## inverse spinel Cd$_2$SnO$_4$ (Imma)
LDA results
remark: doubtful: it includes the strain energy of another functional's geometry
E$_f$: -1.55 eV atom⁻¹

## Ta$_2$O$_5$ (I4/mmm)
PBE results
remark: doubtful: it includes the strain energy of another functional's geometry
E$_f$: -2.72 eV atom⁻¹
experiment: Ta2O5 (phase not stated): formation enthalpy = -486 kcal/mol (298 K)

## MoP (P6$_3$/mmc)
MACE-MPA-0 (machine-learned potential) results
E$_f$: -0.66 eV atom⁻¹

## BaSrAs (Imm2)
MACE-MPA-0 (machine-learned potential) results
E$_f$: -0.81 eV atom⁻¹

## Zr6CN3 (R3)
revPBE results
remark: doubtful: it includes the strain energy of another functional's geometry
E$_f$: -1.16 eV atom⁻¹

## Pb$_2$TiSnO$_6$ (Pmm2)
PW91 results
remark: doubtful: it includes the strain energy of another functional's geometry
E$_f$: -1.86 eV atom⁻¹

## V2Si3C5 (P3m1)
revTPSS results
remark: doubtful: it includes the strain energy of another functional's geometry
E$_f$: -0.04 eV atom⁻¹

## ordered In$_{0.75}$Ga$_{0.25}$N (Cm)
r2SCAN results
E$_f$: -0.19 eV atom⁻¹